{"formula": "tetragonal PbTiO₃", "sg": "P4mm", "case": "-1% equibiaxial strain in (001)", "xc": "GGA-PBE", "length of lattice vector a [Å]": 3.803, "lattice parameter c [Å]": 4.855, "calculated density [g/cc]": 7.166, "mean nearest-neighbour (NN) spacing [Å]": 1.989, "smallest first-neighbour distance of lead [Å]": 2.484, "longest center-to-vertex distance in the Pb coordination polyhedron [Å]": 2.484, "observed": "unstrained PbTiO3 (P4mm): density = 7.9 g/cm³ (single crystal); unstrained PbTiO3 (tetragonal perovskite, P4mm): a = 3.896, c = 4.144 Å (298 K)"}
{"formula": "triclinic V₂O₅ (vanadium oxide)", "sg": "P-1", "case": "+1% equibiaxial strain in (100)", "xc": "PBE+D3(BJ)", "length of lattice vector a [Å]": 4.243, "lattice parameter b [Å]": 6.645, "lattice parameter c [Å]": 6.759, "calculated density [g/cc]": 3.276, "mean nearest-neighbour (NN) spacing [Å]": 1.684, "smallest first-neighbour distance of oxygen [Å]": 1.598, "observed": "unstrained V2O5 (Pmmn): density = 3.36 g/cm³ (293 K)"}
{"formula": "orthorhombic Pb₂AsTaO₆", "sg": "Amm2", "case": "+2% uniaxial deformation along [001]", "xc": "GGA-PBEsol", "length of lattice vector a [Å]": 8.117, "lattice parameter b [Å]": 5.773, "lattice parameter c [Å]": 6.318, "calculated density [g/cc]": 8.596, "mean nearest-neighbour (NN) spacing [Å]": 1.956, "smallest first-neighbour distance of arsenic [Å]": 1.793}
{"formula": "hexagonal Ta₂Ni₃Ge (tantalum nickel germanide)", "sg": "P6₃/mmc", "xc": "GGA-PBE", "length of lattice vector a [Å]": 4.896, "lattice parameter c [Å]": 7.759}
{"formula": "rutile TiO₂", "case": "+2.4% uniaxial deformation along [001]", "xc": "GGA-PBE", "length of lattice vector a [Å]": 4.608, "lattice parameter c [Å]": 3.039, "calculated density [g/cc]": 4.110, "mean nearest-neighbour (NN) spacing [Å]": 1.980, "smallest first-neighbour distance of oxygen [Å]": 1.980, "longest center-to-vertex distance in the O coordination polyhedron [Å]": 1.989, "observed": "unstrained TiO2 (rutile, P42/mnm): a = 4.584, c = 2.953 Å, density = 4.23 g/cm³ (natural mineral)"}
{"formula": "trigonal Sn₂SSe₃", "sg": "P-3m1", "xc": "PBE+D3(BJ)", "length of lattice vector a [Å]": 3.797, "lattice parameter c [Å]": 23.81, "calculated density [g/cc]": 5.655, "mean nearest-neighbour (NN) spacing [Å]": 2.687, "smallest first-neighbour distance of selenium [Å]": 2.715, "longest center-to-vertex distance in the Se coordination polyhedron [Å]": 2.720}
{"formula": "monoclinic WSi₃O₈", "sg": "C2", "case": "+2% uniaxial deformation along [001]", "xc": "GGA-PBEsol", "length of lattice vector a [Å]": 7.888, "lattice parameter b [Å]": 6.207, "lattice parameter c [Å]": 8.143, "calculated density [g/cc]": 3.300, "mean nearest-neighbour (NN) spacing [Å]": 1.645, "smallest first-neighbour distance of tungsten [Å]": 1.870}
{"formula": "PtNi3Al4", "sg": "Pm", "case": "+2% uniaxial strain along [010]", "xc": "GGA-PBEsol", "length of lattice vector a [Å]": 5.042, "lattice parameter b [Å]": 4.002, "lattice parameter c [Å]": 5.288, "calculated density [g/cc]": 7.774, "mean nearest-neighbour (NN) spacing [Å]": 2.434, "smallest first-neighbour distance of aluminum [Å]": 2.400}
{"formula": "trigonal Ag₃AuI₄ (silver gold iodide)", "sg": "P3m1", "case": "-1.5% equibiaxial strain in (0001)", "xc": "PBE+D3(BJ)", "length of lattice vector a [Å]": 4.334, "lattice parameter c [Å]": 14.79, "calculated density [g/cc]": 7.093, "mean nearest-neighbour (NN) spacing [Å]": 2.864, "smallest first-neighbour distance of silver [Å]": 2.858, "longest center-to-vertex distance in the Ag coordination polyhedron [Å]": 2.925}
{"formula": "Ba2ScTaO6", "sg": "Pmm2", "case": "-3% biaxial strain in the (010) plane", "xc": "GGA-PBEsol", "length of lattice vector a [Å]": 3.961, "lattice parameter b [Å]": 8.439, "lattice parameter c [Å]": 3.968, "calculated density [g/cc]": 7.469, "mean nearest-neighbour (NN) spacing [Å]": 2.135, "smallest first-neighbour distance of oxygen [Å]": 1.972}
{"formula": "rock-salt BaO", "xc": "r²SCAN", "length of lattice vector a [Å]": 5.584, "calculated density [g/cc]": 5.851, "mean nearest-neighbour (NN) spacing [Å]": 2.792, "smallest first-neighbour distance of barium [Å]": 2.792, "longest center-to-vertex distance in the Ba coordination polyhedron [Å]": 2.792, "observed": "a = 5.523 Å (face-centred cubic), density = 6.09 g/cm³ (halite, calculated from molar volume)"}
{"formula": "tetragonal DyNiB₄ (dysprosium nickel boride)", "sg": "I4/mmm", "xc": "GGA-PBE", "length of lattice vector a [Å]": 7.526, "lattice parameter c [Å]": 8.509, "observed": "a = 7.536, c = 8.522 Å (298 K)"}